Within HSE06, the (N_O–N_O) defect complex in MgO (magnesium oxide) (charge +2, spin 1, about D2h symmetry, nucleus: Mg with 5 O at 2.03 to 2.11 Å and 1 N at 2.34 Å, 2.34 Å from the atom with the most spin, mean of 4 alike) is found to have a quadrupole coupling eQVzz/h of ²⁵Mg of 4.47 MHz, a field-gradient asymmetry η of 0.25, a net spin on the atom (in its Voronoi cell) of 0.025 electrons, a net s spin on the atom (in its PAW sphere) of 0.002 electrons, a net p spin on the atom (in its PAW sphere) of 0.004 electrons and a net d spin on the atom (in its PAW sphere) of 0.002 electrons.